{"formula": "Mg2CdTe3", "sg": "P4_2/mmc, #131", "xc": "r²SCAN with the gap of HSE06, with independent particles", "film's extinction coefficient k at 248 nm": 1.35, "film's refractive index n at 248 nm": 2.70}
{"formula": "Rb2NaIn3Te6", "sg": "Ibam, #72", "xc": "r²SCAN+rVV10 with the gap of HSE06, with independent particles", "film's extinction coefficient k at 248 nm": 1.59, "film's refractive index n at 248 nm": 2.81}
{"formula": "Re3TcRu2B9", "sg": "P3m1, #156", "xc": "r²SCAN, with independent particles", "film's extinction coefficient k at 248 nm": 2.27, "film's refractive index n at 248 nm": 3.02}
{"formula": "Tl2Nb2O7", "sg": "Ima2, #46", "xc": "r²SCAN with the gap of HSE06, with independent particles", "film's extinction coefficient k at 248 nm": 1.40, "film's refractive index n at 248 nm": 3.07}
{"formula": "Hf3C", "sg": "Immm, #71", "xc": "r²SCAN, with independent particles", "film's extinction coefficient k at 248 nm": 1.79, "film's refractive index n at 248 nm": 2.16}
{"formula": "BiAlS3", "sg": "Pnma, #62", "xc": "r²SCAN with the gap of HSE06, with independent particles", "film's extinction coefficient k at 248 nm": 2.44, "film's refractive index n at 248 nm": 2.80}
{"formula": "CuPtO2", "sg": "Pmna, #53", "xc": "r²SCAN+U with the gap of HSE06, with independent particles", "film's extinction coefficient k at 248 nm": 0.89, "film's refractive index n at 248 nm": 2.97}
{"formula": "β-V2O5", "sg": "P21/m", "xc": "r²SCAN+U with the gap of HSE06, with independent particles", "film's extinction coefficient k at 248 nm": 1.40, "film's refractive index n at 248 nm": 2.88}
{"formula": "Ca3SnTe4", "sg": "Pm-3m, #221", "xc": "r²SCAN+rVV10 with the gap of HSE06, with independent particles", "film's extinction coefficient k at 248 nm": 1.95, "film's refractive index n at 248 nm": 2.45}
{"formula": "bixbyite indium sesquioxide", "sg": "Ia-3, #206", "xc": "r²SCAN with the gap of HSE06, with independent particles", "film's extinction coefficient k at 248 nm": 0.38, "film's refractive index n at 248 nm": 2.16}
{"formula": "gallium orthovanadate", "sg": "P2/c, #13", "xc": "r²SCAN+U with the gap of HSE06, with independent particles", "film's extinction coefficient k at 248 nm": 1.45, "film's refractive index n at 248 nm": 2.20}
{"formula": "BaReOsB2", "sg": "I-4m2, #119", "xc": "r²SCAN, with independent particles", "film's extinction coefficient k at 248 nm": 1.56, "film's refractive index n at 248 nm": 2.48}
{"formula": "NbV3O10", "sg": "Pc, #7", "xc": "r²SCAN+U with the gap of HSE06, with independent particles", "film's extinction coefficient k at 248 nm": 1.56, "film's refractive index n at 248 nm": 2.82}
{"formula": "LiVN2", "sg": "I-42d, #122", "xc": "r²SCAN with the gap of HSE06, with independent particles", "film's extinction coefficient k at 248 nm": 1.54, "film's refractive index n at 248 nm": 2.24}
{"formula": "chalcopyrite LiInTe2", "sg": "I-42d", "xc": "r²SCAN+rVV10 with the gap of HSE06, with independent particles", "film's extinction coefficient k at 248 nm": 1.51, "film's refractive index n at 248 nm": 2.62}
{"formula": "niobium(II) oxide", "sg": "Pm-3m, #221", "xc": "r²SCAN, with independent particles", "film's extinction coefficient k at 248 nm": 1.62, "film's refractive index n at 248 nm": 1.89}